AlB4N3P2 (Fmm2); hybrid DFT (HSE06); theoretical lowest direct band-gap energy E_dir 1.975 eV
Fe4 Pd1 (C2/m), on the lattice of PdNi4; DFT-PBEsol; magnetic moment per atom 2.04 μ_B/atom
F6 Ra1 Sn1 (R-3); revTPSS; mean atomic volume 15.6 A^3/atom
Cl6 Pb1 Sr1 (R-3m), on the lattice of SrPtCl6; DFT (LDA); effective mass of electrons 0.18 m_0
Pb5 Se5 Sn1 Te1 (P3m1); TASK (remark: doubtful); hole effective mass mh* harmonically averaged over directions 0.148 m_0
Br1 Cl2 I1 Ni1 Rb2 (Amm2), on the lattice of Rb2PdBrCl2I; M08-SO; theoretical lowest direct band-gap energy E_dir 5.635 eV
Mn2 O6 Sn1 Zn1 (R3), spins ferromagnetic; DFT-PBEsol; elastic stiffness constant C44 38.43 GPa; largest local spin magnetic moment μ_spin 3.723 μB; ν (Hill average) 0.375; longitudinal sound speed in the polycrystalline material 6.298 km/s; S-wave velocity of the polycrystalline material 2.819 km/s; Debye characteristic temperature from elastic data 430.8 K
Al1 Cu2 Ti1 (Fm-3m); HISS; compression modulus 147 GPa